First-principles data

| Compound | Symmetry | System | Functional | Remark | Result |
|---|---|---|---|---|---|
| InBaTeO6 | #149 | - | HISS | - | density of states within about 0.2 eV of the Fermi level 0.847 states/eV per atom |
| Co4Nb4SiGe3 | #215 | - | GGA-PBEsol | - | formation energy -0.61 eV per atom |
| Cs2H2Hg3OI8 | P1 | - | LDA | - | theoretical widest gap near the Fermi level 1.635 eV; theoretical gap between filled and empty levels 1.635 eV |
| LaCN2F | #63 | titanium substitutional on lanthanum (Ti_La), on 1 of 6 sublattice sites | HSE | - | substitution energy 3.91 eV |
| Sn4Rh6La | #187 | indium substitutional on tin (In_Sn) (9-fold site), on 1 of 12 sublattice sites | GGA-PBEsol | - | density of states within about 0.4 eV of the Fermi level 0.512 states/eV per atom |
| NiNbGe(100) | #62 | thickness t = 9.4 Å | optB86b-vdW | - | work function 4.87 eV |
| La2PAs(110) | #123 | thickness t = 6.0 Å | WC | doubtful: it includes the strain energy of another functional's geometry | surface energy 0.70 J/m² |
| GaRu3Ti2 | #123 | neutral vacancy on the titanium sublattice (V_Ti), 24-atom simulation cell, with respect to the elemental phases | r²SCAN | - | formation energy 5.32 eV |